diffusive transport of zinc along the Σ5[001](310) symmetric tilt GB in molybdenum (bcc) | PBEsol (remark: the same calculation in r2SCAN missed its lab check) | segregation energy referenced to the solute's lowest-energy site in bulk Mo (negative values favor segregation) -0.30 eV
the reaction RhCl(PF3)2* → Rh(PF3)2* + Cl* on Rh(211) precovered with 7.3 CO per nm², 1.78 nm² cell | harmonic transition-state theory on optB88-vdW//rev-vdW-DF2 (remark: the same calculation in rev-vdW-DF2 missed its lab check on clean surfaces' barriers; it may split as it lands; may be too fast, as any rise to the separated fragments isn't counted) | log10 kf(200 °C) in s⁻¹ 11.0 | log10 kf(300 °C) in s⁻¹ 11.2 | log10 kf(400 °C) in s⁻¹ 11.4
bare Ta(110), reaction C5H5* → C5H4* + H* (ligand's decomposition on a metal; following CpH → C5H5* + H), 1.23 nm² cell | transition-state theory on RPBE//r2SCAN+rVV10 | base-10 logarithm of the barrier-crossing rate constant in s⁻¹ at 100 °C 3.5 | base-10 logarithm of the barrier-crossing rate constant in s⁻¹ at 200 °C 5.6 | base-10 logarithm of the barrier-crossing rate constant in s⁻¹ at 300 °C 7.0 | base-10 logarithm of the barrier-crossing rate constant in s⁻¹ at 400 °C 8.0
gaseous Ti(NHMe)(NMe2)3, name: tris(dimethylamido)(methylamido)titanium | ωB97X-D3(BJ) | Ti Hirshfeld charge 0.51 e | Hirshfeld group charge of NHMe -0.16 e | stockholder (Hirshfeld) charge on each dimethylamido ligand -0.12 e
α-cristobalite SiO2(101) with 4.9 single silanols per nm², band of the O-C stretch of CH3 bonded to O (the lower in wavenumber of 2 such; one mode per cell) at the reacting site after the step O-Hf(OMe)3* + H2O → O-Hf(OH)(OMe)2* + MeOH (earlier: Hf(OMe)4 monomer binds at O-H and loses OMe as MeOH), 1.6 nm² cell | PBEsol (remark: such values missed their lab check in r2SCAN+rVV10; the product may have lower forms) | harmonic frequency 1103 cm^-1
anatase TiO₂ co-doped with 1 Sc on Ti and 1 Cl on O sites per 16 formula units, lowest-energy config. found, stress = 0, SG Pm, ideal anatase axes a ≤ b | r2SCAN+rVV10 (remark: not checked against measurements; the cell is polar, so this may be a frozen ferroelectric's response; includes local shifts around the defects) | ionic polarisation using formal charges 5.2 μC/cm2
reaction HfH(cyclo[CCHCHCHCH])Cl* → HfH(cyclo[CCHCHCHCH])* + Cl* on Hf/N-terminated HfN(100) | RPBE//rev-vdW-DF2 | activation energy (Ea) relative to the adsorbed reactant state 1.04 eV
a-In–Ga–Zn–O with cation ratio In:Ga:Zn = 3:1:1, In atom (bonded to 6 O; 3.67 Å from the defect) (the higher in coupling of 2 such) at an O vacancy with one H 2.7 Å away (charge -1; as H on metal; the missing O was bonded to 2 In and 1 Ga; the metals nearest to the vacant site are In at 1.5 Å, Ga at 1.7 Å, In at 2.9 Å, Zn at 3.2 Å and In at 3.3 Å) | HSE06 on r2SCAN geometries (remark: such values missed their lab check, which had only other elements; a learned potential made the glass; metals trap two of the electrons, and in HSE06 such forms are almost never as stable as charge +1; includes a lasting rearrangement of the glass) | ¹¹⁵In NMR quadrupolar coupling parameter C_Q 254 MHz
SiMe2(NMe2)2 adsorbed on bare monoclinic HfO2(001), coverage 0.95 per nm², intact | HSE06-D3//r2SCAN+rVV10 (remark: not checked against measurements; the surface is metastable, as it has a lower form; a bond of the surface opens) | E_ads (negative for stable adsorption) -2.20 eV
SiCl2I adsorbed on Si/Ti-terminated Ti5Si3(0001) | optB88-vdW//rev-vdW-DF2 (remark: the same calculation in rev-vdW-DF2 missed its lab check; the program warned about an electronic state) | formation energy relative to HCl(g), SiH₄(g), HI(g) and H₂(g) -5.27 eV
bare anatase TiO2(001), etch step HBr(g) → Br (on 1 Ti) + H (on 1 O), with the surface's Ti-O parted (HBr splitting its H-Br bond, starting over Ti and O), 1.28 nm² cell | ωB97M-V//r2SCAN+rVV10 (remark: not checked against measurements; the surface is metastable, as it has a lower form) | energy of the product relative to the separated reactants -2.20 eV
monoclinic indium gallium zinc oxide InGaZnO₄ (P2/m, #10), W_In, Ga and Zn ordered in rows, charge +1, spin 1, on the In site with 6 O at a mean 2.19 Å, about C2h symmetry, nucleus: In with 6 O at 2.14 to 2.24 Å, 3.33 Å from the atom with the most spin, mean of 4 alike | PBEsol on HSE06 geometries (remark: sensitive to the k-mesh; the isotropic part lacks core polarization) | isotropic part of the ¹¹⁵In hyperfine interaction 405 MHz | anisotropic ¹¹⁵In hyperfine interaction constant b (A∥ = a + 2b) 2.85 MHz
*SiBrI → *SiI + *Br on Mo₅Si₃(110) (Si-terminated) | rev-vdW-DF2 (remark: not checked against measurements) | energy of reaction with all species adsorbed separately -0.49 eV
alpha-Al₂O₃, Ca_Al–Zr_Al pair, charge +2, spin 1, about C1 symmetry, nucleus: Zr with 6 O at 2.00 to 2.10 Å, part of the defect, 5.35 Å from the atom with the most spin | PBEsol on HSE06 geometries (remark: the isotropic part is numerically unsure by about 3 MHz; the isotropic part lacks core polarization) | a_iso(⁹¹Zr) 0.28 MHz
reaction RuCp2* → Ru(Cp)* + (Cp)* on Ru(0001) precovered with 7.5 CO per nm², slab area 1.59 × 10⁻¹⁴ cm² per cell | optB88-vdW//rev-vdW-DF2 (remark: the same calculation in rev-vdW-DF2 missed its lab check on clean surfaces' barriers; any barrier to entering the layer is left out; DFT didn't follow the whole path) | apparent activation energy relative to the gas-phase reactant -0.26 eV
ZnO in the zinc blende structure with Se on 4.17% of anion sites, Zn₄₈O₄₆Se₂ supercell, zero stress | r2SCAN+rVV10 | mean atomic charge of Zn from Bader analysis 1.26 e | mean atomic charge of O from Bader analysis -1.28 e | mean atomic charge of Se from Bader analysis -0.87 e
gaseous AlMe3(thf), name: trimethyl(tetrahydrofuran)aluminium | G0W0@ωB97X-D3(BJ)//ωB97X-D3(BJ) (remark: not checked against measurements) | binding energy of occupied level 8, counted from the highest, with levels of like energy grouped 13.3 eV | binding energy of occupied level 9, counted from the highest, with levels of like energy grouped 13.6 eV | binding energy of occupied level 10, counted from the highest, with levels of like energy grouped 14.2 eV | binding energy of occupied level 11, counted from the highest, with levels of like energy grouped 15.3 eV | binding energy of occupied level 12, counted from the highest, with levels of like energy grouped 16.0 eV | binding energy of occupied level 13, counted from the highest, with levels of like energy grouped 16.1 eV
a-In–Ga–Zn–O with cation ratio In:Ga:Zn = 3:2:1, O atom (bonded to 2 In, 1 Ga and 1 Zn at 1.91 to 2.23 Å), defect-free, melt-quenched sample 7 | HSE06 on r2SCAN geometries (remark: such values missed their lab check; a learned potential made the glass) | nuclear quadrupole coupling constant C_Q of ¹⁷O -1.31 MHz
formation of Nb(GeH₂F)F₄ from NbF₅ and GeH₂ via gas-phase insertion | CCSD(T)//ωB97X-D3(BJ) (remark: the same calculation in ωB97M-V missed its lab check on transition metals' reaction enthalpies; the bond is only partly broken in the product) | ΔH_rxn at 298 K -88.0 kJ/mol
single interstitial B atom in a-Ni₆₀Nb₄₀, inserted into the largest voids, then relaxed, average over sites | r²SCAN (remark: a learned potential made the glass) | Bader charge of B at its equilibrium site -0.84 e | QTAIM atomic volume of B at the equilibrium position 9.3 Å³ | on-site magnetic moment of boron in its relaxed configuration 0 μB | shortest interatomic distance from B after relaxation 2.01 Å
bare InN(101̄0) surface, neutral Sc atom on In's site, slab model with a 1.61 nm² lateral cell | rev-vdW-DF2//r2SCAN+rVV10 (remark: r2SCAN+rVV10 missed its lab check) | segregation energy from the 6th layer to the outermost layer, negative when segregation is favoured 0.08 eV | segregation energy from the sixth atomic layer to the second atomic layer, negative if favourable -0.15 eV | segregation energy from the sixth atomic layer to the third atomic layer, negative if favourable 0.05 eV | segregation energy from layer 6 to layer 4, negative if favorable 0.02 eV
InSb (space group F-43m) doped with 2.3×10²⁰ cm⁻³ Si occupying 1.56% of the Sb sublattice, neutral dopants in a periodic supercell, lattice constants fixed at the undoped r2SCAN+rVV10 values, without SOC | LAK on r2SCAN geometries (remark: not checked against measurements) | calculated band gap Eg of the undoped host 0.346 eV
4H-SiC, B_C–Sc_Si pair, 4H polytype, charge -1, spin 1/2, on the hexagonal site of C and the quasi-cubic site of Si, about Cs symmetry, nucleus: Si with 4 C at 1.88 to 1.89 Å, 3.28 Å from the atom with the most spin | PBEsol on HSE06 geometries | net unpaired spin inside the atomic Voronoi polyhedron 0.003 electrons
pristine β-Ga₂O₃(010), band of the skeletal bend at Si bonded to three C and O (mixed with the antisymmetric Ga-O stretch of O bonded to two Ga and Si; skeletal bend at N bonded to two C and two Ga; one mode per cell) at the reacting site after the step SiMe3(NMe2) → SiMe3* + NMe2*, computational cell 1.4 nm² in area | rev-vdW-DF2 (remark: such values missed their lab check in r2SCAN+rVV10; the product may have lower forms) | harmonic frequency 474 cm^-1
tetragonal niobium arsenide NbAs (I4₁md, #109), self-supporting film (orientation (112), thickness 0.68 nm), 6-atomic-layer slab, asymmetric termination, ordered F adsorption on the Nb-terminated top side at a coverage of 3.2 × 10¹⁴ atoms/cm² | r²SCAN (remark: magnetic here, unlike the bulk, perhaps spuriously; functionals differ widely on its moments) | largest local magnetic moment on any atom 0.78 μB | lowest site magnetic moment (largest moment taken as positive) -0.03 μB | sum of local magnetic moments per 13-atom cell 2.39 μB
amorphous Al₂O₃ on an amorphous InGaZnO₄ substrate, Al atom (bonded to 5 O at 1.72 to 1.95 Å; 2.5 Å from the defect's centre; 3.3 Å into the amorphous Al2O3 from the interface) at an O vacancy with added S (charge +4; 5.3 Å into the amorphous Al2O3 from the interface) in a stack | HSE06 (remark: one small model of the interface; includes a wider rearrangement of the stack; atoms move off their sites) | net charge on Al from ground-state IAO population analysis 1.31 e
aqueous-phase attack of the OH⁻ ion that cleaves the Si–N bond of SiF₃-NHSi(NH₂)₃ (a cluster representing silicon nitride), 1 M etchant, 3 more waters treated explicitly, associative channel | ωB97M-V/SMD//B3LYP-D4 (remark: this method missed its lab check; ωB97M-V's Si-N barriers are far below those from measured etch rates) | activation free energy at 25 °C (largest rise from the reactants or any earlier minimum) 63.6 kJ/mol | base-10 logarithm of the per-bond Eyring rate in s⁻¹ at 25 °C and an etchant concentration of 1 mol L⁻¹ 1.7
amorphous Ga-Zn oxide (Ga:Zn = 1:2), Zn atom (bonded to 4 O; 3.81 Å from the defect) at an O vacancy (charge +2; the missing O was bonded to 1 Ga and 2 Zn; nearest metals Zn at 1.7 Å, Ga at 2.6 Å, Zn at 3.1 Å, Zn at 3.2 Å and Ga at 3.3 Å) | LAK on r2SCAN geometries (remark: such values missed their lab check; a learned potential made the glass) | ⁶⁷Zn NMR quadrupolar coupling parameter C_Q 28.0 MHz
dissociation of adsorbed MoO₂I into adsorbed MoO₂ and I on Mo/Si-terminated tetragonal MoSi₂(110) | optB88-vdW//rev-vdW-DF2 (remark: this method puts whole depositions too far uphill) | energy of reaction with all species adsorbed separately 0.15 eV
Ni(acac)2 adsorbed on Ni/Si-terminated NiSi(111) precovered with 2.6 N(CH3)2 per nm², 1.54 nm² cell, acac: acetylacetonate | rev-vdW-DF2 (remark: this method missed its lab check on clean surfaces; the layer rearranges into a higher form than its reference, and a lower one may exist; an adsorbed state may be short-lived) | adsorption energy (negative values indicate binding) -0.90 eV | adsorption energy difference from the bare surface (positive if weaker) 1.57 eV
amorphous Ga-Zn-O with Ga:Zn = 5:1, defect-free, melt-quenched sample 8 | HSE06 ΔSCF on r2SCAN geometries (remark: such values missed their lab check; a learned potential made the glass) | change in mean [BE(O 1s) − BE(Ga 2p)] vs. crystalline β-Ga₂O₃ -0.07 eV | offset of the average oxygen 1s minus zinc 2p binding-energy difference from the crystalline ZnO value 0.00 eV
amorphous Ga-Zn-O with Ga:Zn = 2:1, Ga atom (bonded to 4 O; 3.08 Å from the defect) at interstitial H (charge -1; as H on metal; nearest metals Ga at 1.7 Å, Zn at 1.8 Å, Ga at 2.2 Å, Zn at 3.0 Å and Ga at 3.1 Å) | HSE06 on r2SCAN geometries (remark: such values missed their lab check; a learned potential made the glass; usually not the lowest form at this charge) | C_Q (e²qQ/h) of ⁷¹Ga 21.7 MHz